DFT results

r²SCAN run on CsCl-type RuSi [Pm-3m] finished: formation energy = -0.65 eV per atom; vs lab value: RuSi (phase not stated): formation enthalpy -84.5 kJ/mol (298 K)
r²SCAN run on Sr2AsCl [I41/amd] finished: formation energy = -1.99 eV per atom
r2SCAN+rVV10 run on La3VSb5 [P63/mcm] finished: formation energy = -1.06 eV per atom
r²SCAN run on CdTc2O7S [P3m1] finished: formation energy = -1.31 eV per atom
r²SCAN run on WMn2P12 [C2/c] finished: formation energy = -0.32 eV per atom
GGA-PBEsol run on CaPt2Si2 [I4/mmm] finished: formation energy = -0.94 eV per atom
r2SCAN+rVV10 run on LiRaBr3 [I4/mcm] finished: formation energy = -2.18 eV per atom
r²SCAN run on Tl8B2Se6BrCl [R3m] finished: formation energy = -0.52 eV per atom
r2SCAN+rVV10 run on LiCuO2 [C2/m] finished: formation energy = -1.29 eV per atom
r²SCAN run on LuNiP [I41md] finished: formation energy = -1.28 eV per atom
r2SCAN+rVV10 run on Ba3Th3Sb2As4 [P-3m1] finished: formation energy = -1.47 eV per atom
r²SCAN run on MgPd2Ag [P4/mmm] finished: formation energy = -0.43 eV per atom
r2SCAN+rVV10 run on Cs2AuF [R-3m] finished: formation energy = -1.54 eV per atom
GGA-PBEsol run on lithium metaborate [Pna21] finished: formation energy = -2.47 eV per atom; vs lab value: LiBO2 (P21/c): formation enthalpy -1032.2 kJ/mol, or -2.6745 eV/atom (298.15 K)
r²SCAN run on Li3BP2O8 [P-1] finished: formation energy = -2.53 eV per atom
r²SCAN run on Li2WO4·H2O [P1] finished: formation energy = -1.99 eV per atom
r2SCAN+rVV10 run on HfTcRuSb [P4/nmm] finished: formation energy = -0.55 eV per atom
r2SCAN+rVV10 run on Ca2NbO3N [P212121] finished: formation energy = -2.78 eV per atom
r²SCAN run on Zr3Ta2C5 [R-3m] finished: formation energy = -0.92 eV per atom
r²SCAN run on Na2CoNiGe2 [P-4m2] finished: formation energy = -0.18 eV per atom
DFT-LDA run on Tc [P-3m1] finished: formation energy = 0.04 eV per atom
r²SCAN run on lead orthovanadate [P-1] finished: formation energy = -2.07 eV per atom; vs lab value: Pb3V2O8 (P21/c): formation enthalpy -2374 kJ/mol (298 K)
r²SCAN run on Hf2PdGe2 [I4/mmm] finished: formation energy = -0.27 eV per atom
HSE run on Cs2NaInF6 [Fm-3m] finished: formation energy = -2.85 eV per atom
HSE run on wurtzite ZnTe [P63mc] finished: formation energy = -0.61 eV per atom; vs lab value: ZnTe (F-43m): formation enthalpy -117.6 kJ/mol
HSE run on Bi2CdGeO6 [Cc] finished: formation energy = -1.30 eV per atom
r²SCAN run on LiV3N4 [Cmmm] finished: formation energy = -1.18 eV per atom
r2SCAN+D4 run on Al2ZrTe4Br2 [P-3m1] finished: formation energy = -0.92 eV per atom
r²SCAN run on Be2Re2N3 [P-3m1] finished: formation energy = -0.72 eV per atom
r²SCAN run on La2Cd3Sn3O12 [P1] finished: formation energy = -2.14 eV per atom
HSE run on BiGeO2(AsO4) [P1] finished: formation energy = -1.35 eV per atom
r²SCAN run on ScPd5H4 [C2] finished: formation energy = -0.37 eV per atom